[SCAN+rVV10] InGa₃Se₄, nanosheet (remark: doubtful): conduction band minimum below the vacuum level = 4.08 eV
[GGA-PBEsol] cubic calcium hexafluorozirconate (space group Fm-3m), (110) slab, film 12.0 angstroms in thickness: conduction band minimum below the vacuum level = 3.01 eV
[r²SCAN] stannite Cu2HgGeTe4 (space group I-42m), (100) surface, 9.2 Å film: conduction band minimum below the vacuum level = 4.81 eV
[r²SCAN+rVV10] ZrS₂I₂, substitutional Te impurity at the S site (site 2 of 2) in a sheet, 1 out of 12: conduction band minimum below the vacuum level = 4.59 eV
[LDA] Bi₂Sb₂Se₃Te₃, nanosheet: conduction band minimum below the vacuum level = 5.23 eV
[HSE] KTl₂Br₃ (space group Immm), (010) slab, film 9.8 angstroms in thickness: conduction band minimum below the vacuum level = 2.03 eV
[rev-vdW-DF2] GaB₃N₃P (space group P3m1), (11-20) slab, film 5.8 angstroms in thickness: conduction band minimum below the vacuum level = 4.06 eV
[HSE] ScIn₂N₃ (space group P3m1), (11-20) slab, film 3.5 angstroms in thickness: conduction band minimum below the vacuum level = 2.78 eV
[rev-vdW-DF2] HfZr₂S₆ (space group P-31m), nanosheet, 3 ML: conduction band minimum below the vacuum level = 5.52 eV
[HSE03] SrTlO2Br (space group P21/m), (010) surface, 4.4 Å film: conduction band minimum below the vacuum level = 2.87 eV
[GGA-PBEsol] FrTlCl₃, (110) thin film, ~8 Å thick, outermost Cl replaced by I: conduction band minimum below the vacuum level = 4.86 eV
[rVV10] CuC₃NH₄I (space group P-1), nanosheet, 1-layer: conduction band minimum below the vacuum level = 3.73 eV
[vdW-DF2] Ge₃Se₂Te (space group P2₁/m), (010) slab, film 10.1 angstroms in thickness: conduction band minimum below the vacuum level = 4.58 eV
[HSE] BaRh2Sb (space group R-3m), (11-20) surface, 9.0 Å film (remark: doubtful): conduction band minimum below the vacuum level = 3.03 eV
[r²SCAN] matlockite-type BaFCl (space group P4/nmm), (100) surface, 10.9 Å film: conduction band minimum below the vacuum level = 0.66 eV
[HSE] InRhO₃ (space group Pnma), (001) slab, film 5.3 angstroms in thickness: conduction band minimum below the vacuum level = 4.39 eV